First-principles data

Formula & System & Functional & Remark & Result \\
\hline
gas-phase abstraction Pt(CH3)2(cod) + NH2 → Pt(cyclo[CH2CH2CHCHCH2CHCHCH])(CH3)2 + NH3 & cod: 1,5-cyclooctadiene & transition-state theory with Eckart tunneling on PW6B95-D3(BJ)//ωB97X-D3(BJ) & not checked against measurements & log10 k at 100 °C (high-pressure limit, k in cm³ molecule⁻¹ s⁻¹) -13.8; log10 k at 200 °C (high-pressure limit, k in cm³ molecule⁻¹ s⁻¹) -13.7; log10 k at 300 °C (high-pressure limit, k in cm³ molecule⁻¹ s⁻¹) -13.5; log10 k at 400 °C (high-pressure limit, k in cm³ molecule⁻¹ s⁻¹) -13.4 \\
gas-phase reaction Mo(cyclo[CH2CHCHCHCHCHCH])(CO)2 + Si(OH)2(OSiH3)2 → MoH(cyclo[CH2CHCHCHCHCHCH])(OSi(OH)(OSiH3)2)(CO)2 & second reactant: a molecular model of a geminal silanol; surface modeled: silica & transition-state theory with Eckart tunneling on ωB97M-V//ωB97X-D3(BJ) & not checked against measurements; overstated, as the saddle lies below the reactants & log10 k at 100 °C (high-pressure limit, k in cm³ molecule⁻¹ s⁻¹) -16.0 \\